DFT results

Q: What does LDA give for Ca<sub>2</sub>Au<sub>2</sub>AsP [C2/m] (remark: doubtful: it includes the strain energy of another functional's geometry)?
A: The formation energy is -0.94 eV/atom.